Relaxed structures from a DFT study of the reaction WOF4* → WOF3* + F* on Si-terminated tetragonal WSi2(112) precovered with 5.6 I per nm²

They can include metastable forms and reference structures, such as a clean host or a free molecule. Learned potentials proposed many of the starting structures, and made any amorphous part.

A slab (I7Si60W24), relaxed in rev-vdW-DF2 with the first 48 atoms held:
91
Lattice="12.8777 0 0 -3.2607 9.6582 0 0 0 27.5" pbc="T T F"
Si 3.079 3.092 6
Si 9.518 3.092 6
Si -0.154 6.311 6
Si 6.285 6.311 6
Si 3.051 9.531 6
Si 9.49 9.531 6
Si 5.51 2.3 6.67
Si 11.949 2.3 6.67
Si 2.276 5.519 6.67
Si 8.715 5.519 6.67
Si -0.957 8.739 6.67
Si 5.482 8.739 6.67
W 1.479 1.485 7.322
W 7.918 1.485 7.322
W 4.685 4.705 7.322
W 11.124 4.705 7.322
W 1.451 7.924 7.322
W 7.89 7.924 7.322
Si 3.887 0.671 7.973
Si 10.326 0.671 7.973
Si 0.654 3.89 7.973
Si 7.093 3.89 7.973
Si 3.86 7.109 7.973
Si 10.299 7.109 7.973
Si 3.085 3.098 8.643
Si 9.524 3.098 8.643
Si -0.148 6.317 8.643
Si 6.29 6.317 8.643
Si 3.057 9.537 8.643
Si 9.496 9.537 8.643
W 5.493 2.283 9.294
W 11.932 2.283 9.294
W 2.26 5.503 9.294
W 8.699 5.503 9.294
W -0.973 8.722 9.294
W 5.465 8.722 9.294
Si 1.462 1.468 9.946
Si 7.901 1.468 9.946
Si 4.668 4.688 9.946
Si 11.107 4.688 9.946
Si 1.435 7.907 9.946
Si 7.874 7.907 9.946
Si 3.893 0.676 10.616
Si 10.332 0.676 10.616
Si 0.66 3.896 10.616
Si 7.099 3.896 10.616
Si 3.866 7.115 10.616
Si 10.304 7.115 10.616
W 3.084 3.088 11.263
W 9.495 3.1 11.262
W -0.165 6.321 11.3
W 6.293 6.297 11.266
W 3.053 9.53 11.251
W 9.499 9.525 11.281
Si 5.471 2.325 11.867
Si 11.943 2.308 11.883
Si 2.3 5.522 11.895
Si 8.73 5.498 11.868
Si 5.447 8.745 11.903
Si -0.959 8.711 11.97
Si 1.457 1.5 12.6
Si 7.993 1.422 12.658
Si 7.859 7.906 12.705
Si 1.473 7.972 12.709
Si 4.67 4.669 12.752
Si 11.108 4.68 12.827
W 0.697 3.871 13.133
W 3.901 0.709 13.162
W 10.388 0.694 13.158
W 7.121 3.929 13.233
W 3.904 7.141 13.181
W 10.258 7.116 13.197
Si 0.187 6.165 13.847
Si 6.219 6.305 13.846
Si 3.045 3.019 13.88
Si 9.497 3.058 13.855
Si 9.469 9.493 13.901
Si 6.072 1.68 14.13
Si 8.587 5.73 14.337
Si 11.828 2.572 14.511
Si 2.63 5.328 14.544
Si 5.779 8.669 14.521
Si 2.745 9.031 14.527
Si 2.078 0.269 14.779
I -1.201 7.088 15.786
I 6.395 3.361 16.095
I 11.168 3.025 16.936
I 2.508 5.091 17.034
I 6.204 8.338 16.979
I 2.219 9.008 16.991
I 1.724 1.063 17.12
